First-principles data

rev-vdW-DF2 run on ferromagnetic Ni(111) with one Ni atom at a depth of 4.0 Å replaced by Si (remark: this method missed its lab check on pure metals) finished: E_f(Si_Ni) vs. solid Si and FM bulk Ni = -1.55 eV
r2SCAN+rVV10 on rescaled rev-vdW-DF2 geometries run on one gallium atom incorporated in delta-phase Ni₂Si at the nickel lattice site 4.4 Å below the (100) surface terminated by nickel, axes b < a < c (remark: the same calculation in rev-vdW-DF2 missed its lab check on pure metals; the clean slab may be magnetic) finished: substitution energy ΔE_sub (Ga source: GaH₃ gas minus 3/2 H₂, Ni sink: bulk ferromagnetic Ni) = -0.12 eV
r2SCAN+rVV10 on rescaled rev-vdW-DF2 geometries run on Cu substituting for one Ni atom at a depth of 4.2 Å in Al/Ni-terminated NiAl(110) (remark: the same calculation in rev-vdW-DF2 missed its lab check on pure metals) finished: E_f(Cu_Ni) vs. solid Cu and FM bulk Ni = 0.82 eV
RPBE on rescaled rev-vdW-DF2 geometries run on Ru in place of one Si atom 1.5 Å below the Si-terminated IrSi(011) surface, axes b < a < c (remark: the same calculation in rev-vdW-DF2 missed its lab check on pure metals; a whole plane shifted sideways, so it may depend on the slab's size) finished: substitution energy E_sub (Ru on the Si site, elemental solid reference states) = 2.68 eV
BEEF-vdW on rescaled rev-vdW-DF2 geometries run on Ta substituting for one Co atom at a depth of 2.1 Å in Al/Co-terminated CoAl(110) (remark: the same calculation in rev-vdW-DF2 missed its lab check on pure metals) finished: E_f(Ta_Co) vs. solid Ta and FM bulk Co = 1.44 eV
rev-vdW-DF2 run on substitutional Al on one Si site 4.6 Å below the Si-terminated NiSi₂(111) surface (remark: this method missed its lab check on pure metals) finished: substitution energy E_sub (Al on the Si site, elemental solid reference states) = -0.79 eV
RPBE on rescaled rev-vdW-DF2 geometries run on Cl in place of one Ti atom 4.5 Å below the Ti(0001) surface, Cl relaxes off the site (remark: the same calculation in rev-vdW-DF2 missed its lab check on pure metals; magnetic, but relaxed without spin; a whole plane shifted sideways, so it may depend on the slab's size) finished: substitution energy ΔE_sub (Cl source: HCl gas minus 0.5 H₂, Ti sink: solid Ti) = 1.57 eV
RPBE on rescaled rev-vdW-DF2 geometries run on Ti_Mo defect 1.7 Å beneath the Si-terminated hexagonal MoSi₂(10-11) surface (remark: the same calculation in rev-vdW-DF2 missed its lab check on pure metals) finished: substitution energy E_sub (Ti on the Mo site, elemental solid reference states) = -0.42 eV, segregation energy ΔE_seg referenced to a like site 4.6 Å beneath the surface (negative values favour this site) = -0.20 eV
BEEF-vdW on rescaled rev-vdW-DF2 geometries run on Rh(211) (stepped surface) with Ru on one top-plane Rh site (remark: the same calculation in rev-vdW-DF2 missed its lab check on pure metals) finished: substitution energy E_sub (Ru on the Rh site, elemental solid reference states) = 0.55 eV, segregation energy ΔE_seg referenced to a like site 4.5 Å beneath the surface (negative values favour this site) = 0.49 eV
r2SCAN+rVV10 on rescaled rev-vdW-DF2 geometries run on F in place of one Si atom 6.1 Å below the Si-terminated CoSi2(111) surface (remark: the same calculation in rev-vdW-DF2 missed its lab check on pure metals; the thin clean slab is slightly more stable with its upper planes slid) finished: substitution energy ΔE_sub (F source: HF gas minus 0.5 H₂, Si sink: solid Si) = 3.12 eV
RPBE on rescaled rev-vdW-DF2 geometries run on B in place of one Si atom 5.1 Å below the Si-terminated C49-TiSi2(021) surface, axes a < c < b (remark: the same calculation in rev-vdW-DF2 missed its lab check on pure metals; the real surface would probably be partly covered by its own adatoms) finished: B-on-Si defect formation energy E_f (chemical potentials: gas-phase BH₃ − 3/2 H₂ for B, elemental solid for Si) = 0.51 eV
BEEF-vdW on rescaled rev-vdW-DF2 geometries run on P_Zr defect 4.6 Å beneath the Si-terminated (021) surface of ZrSi₂, axes c < a < b, P relaxes off the site (remark: the same calculation in rev-vdW-DF2 missed its lab check on pure metals; metastable, as a structure with a displaced host atom lies lower) finished: P-on-Zr defect formation energy E_f (chemical potentials: gas-phase PH₃ − 3/2 H₂ for P, elemental solid for Zr) = 3.96 eV
RPBE on r2SCAN geometries run on substitutional Na on the Ta site in amorphous Ru₅₀Ta₅₀, mean over sites (remark: not checked against measurements; a learned potential made the glass; only 2 sites gave a value) finished: substitution energy relative to bulk Na and bulk Ta = 2.70 eV
RPBE on rescaled rev-vdW-DF2 geometries run on one oxygen atom incorporated on the silicon sublattice of TiSi at 3.4 Å below the Si/Ti-terminated (210) face, axes b < c < a, O relaxes off the site (remark: the same calculation in rev-vdW-DF2 missed its lab check on pure metals) finished: substitution energy of O for Si (O referenced to gas-phase H₂O minus H₂, Si to solid Si) = 0.71 eV, segregation energy ΔE_seg referenced to a like site 5.0 Å beneath the surface (negative values favour this site) = -0.32 eV
RPBE on rescaled rev-vdW-DF2 geometries run on Br occupying a single Si vacancy 2.6 Å below the MnP-type RhSi(011) surface with Si termination, axes b < a < c (remark: the same calculation in rev-vdW-DF2 missed its lab check on pure metals) finished: substitution energy ΔE_sub (Br source: HBr gas minus 0.5 H₂, Si sink: solid Si) = 4.39 eV
BEEF-vdW on rescaled rev-vdW-DF2 geometries run on Ti_Mo defect 2.4 Å beneath the Si-terminated (110) surface of Mo₃Si (remark: the same calculation in rev-vdW-DF2 missed its lab check on pure metals) finished: substitution energy E_sub (Ti on the Mo site, elemental solid reference states) = -0.61 eV, segregation energy ΔE_seg referenced to a like site 4.1 Å beneath the surface (negative values favour this site) = 0.16 eV
RPBE on rescaled rev-vdW-DF2 geometries run on Hf in place of one Pd atom in the top plane of the Pd(111) surface (remark: the same calculation in rev-vdW-DF2 missed its lab check on pure metals) finished: substitution energy E_sub (Hf on the Pd site, elemental solid reference states) = -3.37 eV, segregation energy ΔE_seg referenced to a like site 4.5 Å beneath the surface (negative values favour this site) = 0.70 eV
RPBE on rescaled rev-vdW-DF2 geometries run on substitutional Zn on one Si site 1.9 Å below the Si-terminated NbSi₂(10-12) surface (remark: the same calculation in rev-vdW-DF2 missed its lab check on pure metals) finished: substitution energy E_sub (Zn on the Si site, elemental solid reference states) = 1.40 eV, segregation energy ΔE_seg referenced to a like site 4.1 Å beneath the surface (negative values favour this site) = 0.24 eV
r2SCAN run on substitutional Au on the Ta site in amorphous Ta₄N₅, mean over sites (remark: not checked against measurements; a learned potential made the glass) finished: substitution energy relative to bulk Au and bulk Ta = 2.84 eV
BEEF-vdW on rescaled rev-vdW-DF2 geometries run on stepped Ir(211) with one Ir atom at a depth of 2.2 Å replaced by Ga (remark: the same calculation in rev-vdW-DF2 missed its lab check on pure metals) finished: Ga-on-Ir defect formation energy E_f (chemical potentials: gas-phase GaH₃ − 3/2 H₂ for Ga, elemental solid for Ir) = -2.05 eV, segregation energy ΔE_seg referenced to a like site 4.6 Å beneath the surface (negative values favour this site) = -0.50 eV
rev-vdW-DF2 run on As in place of one Al atom in the top plane of the Al-terminated Al3Ti(110) surface (remark: this method missed its lab check on pure metals) finished: As-on-Al defect formation energy E_f (chemical potentials: gas-phase AsH₃ − 3/2 H₂ for As, elemental solid for Al) = -1.73 eV, segregation energy ΔE_seg referenced to a like site 5.4 Å beneath the surface (negative values favour this site) = -0.65 eV
rev-vdW-DF2 run on substitutional C atom in the top layer of Ru(10-10), C relaxes off the site (remark: this method missed its lab check on pure metals) finished: reaction energy for C substitution on the Ru site, consuming CH₄(g) and producing 2 H₂(g) and Ru(s) = 2.41 eV, segregation energy ΔE_seg referenced to a like site 4.6 Å beneath the surface (negative values favour this site) = -2.15 eV
BEEF-vdW on rescaled rev-vdW-DF2 geometries run on single As-for-Cu substitution 1.0 Å under the terminating Al plane of θ-CuAl₂(001), As relaxes off the site (remark: the same calculation in rev-vdW-DF2 missed its lab check on pure metals) finished: As-on-Cu defect formation energy E_f (chemical potentials: gas-phase AsH₃ − 3/2 H₂ for As, elemental solid for Cu) = -1.05 eV, segregation energy ΔE_seg referenced to a like site 3.5 Å beneath the surface (negative values favour this site) = -1.76 eV
rev-vdW-DF2 run on one phosphorus atom incorporated on the aluminum sublattice of RhAl at 2.2 Å below the Al/Rh-terminated (110) face (remark: this method missed its lab check on pure metals) finished: P-on-Al defect formation energy E_f (chemical potentials: gas-phase PH₃ − 3/2 H₂ for P, elemental solid for Al) = 1.17 eV, segregation energy ΔE_seg referenced to a like site 4.3 Å beneath the surface (negative values favour this site) = -0.58 eV
rev-vdW-DF2 run on Ga in place of one Cu atom 3.7 Å below the Cu(110) surface (remark: this method missed its lab check on pure metals) finished: Ga-on-Cu defect formation energy E_f (chemical potentials: gas-phase GaH₃ − 3/2 H₂ for Ga, elemental solid for Cu) = -1.83 eV
RPBE on rescaled rev-vdW-DF2 geometries run on C in place of one N atom 4.3 Å below the TiN(100) surface (remark: the same calculation in rev-vdW-DF2 missed its lab check on pure metals) finished: substitution energy (C taken from gaseous CH4 minus 2 H2, N returned to gaseous NH3 minus 3/2 H2) = 1.68 eV
r2SCAN+rVV10 on rescaled rev-vdW-DF2 geometries run on Pt substituting for one Si atom at a depth of 3.3 Å in Ni/Si-terminated NiSi(010), axes b < a < c (remark: the same calculation in rev-vdW-DF2 missed its lab check on pure metals) finished: substitution energy E_sub (Pt on the Si site, elemental solid reference states) = 1.00 eV, segregation energy ΔE_seg referenced to a like site 5.0 Å beneath the surface (negative values favour this site) = -0.61 eV
rev-vdW-DF2 run on substitutional F at a site 2.4 Å below the Al(111) surface, F relaxes off the site (remark: this method missed its lab check on pure metals; metastable, as the impurity lies lower away from the site) finished: substitution energy ΔE_sub (F source: HF gas minus 0.5 H₂, Al sink: solid Al) = -0.13 eV, segregation energy ΔE_seg referenced to a like site 4.7 Å beneath the surface (negative values favour this site) = -0.16 eV
r2SCAN+rVV10 on rescaled rev-vdW-DF2 geometries run on N in place of one Mo atom 2.3 Å below the stepped Mo(321) surface, N relaxes off the site (remark: the same calculation in rev-vdW-DF2 missed its lab check on pure metals; a host atom moved far off its site) finished: N-on-Mo defect formation energy E_f (chemical potentials: gas-phase NH₃ − 3/2 H₂ for N, elemental solid for Mo) = 1.29 eV, segregation energy ΔE_seg referenced to a like site 4.0 Å beneath the surface (negative values favour this site) = -1.31 eV
rev-vdW-DF2 run on one carbon atom incorporated on the silicon sublattice of Ti₅Si₃ at 2.6 Å below the Si/Ti-terminated (0001) face (remark: this method missed its lab check on pure metals) finished: reaction energy for C substitution on the Si site, consuming CH₄(g) and producing 2 H₂(g) and Si(s) = 2.76 eV, segregation energy ΔE_seg referenced to a like site 5.1 Å beneath the surface (negative values favour this site) = -0.08 eV
rev-vdW-DF2 run on tantalum substituted for one ruthenium atom 2.2 Å beneath the CsCl-type RuSi(110) surface terminated by both ruthenium and silicon (remark: this method missed its lab check on pure metals) finished: substitution energy E_sub (Ta on the Ru site, elemental solid reference states) = 1.42 eV, segregation energy ΔE_seg referenced to a like site 4.2 Å beneath the surface (negative values favour this site) = -0.49 eV
RPBE on rescaled rev-vdW-DF2 geometries run on Sb_Ru defect 1.3 Å beneath the Al-terminated (100) surface of RuAl (remark: the same calculation in rev-vdW-DF2 missed its lab check on pure metals; metastable, as the impurity lies over 1 eV lower away from the site) finished: Sb-on-Ru defect formation energy E_f (chemical potentials: gas-phase SbH₃ − 3/2 H₂ for Sb, elemental solid for Ru) = 1.86 eV, segregation energy ΔE_seg referenced to a like site 4.3 Å beneath the surface (negative values favour this site) = 1.20 eV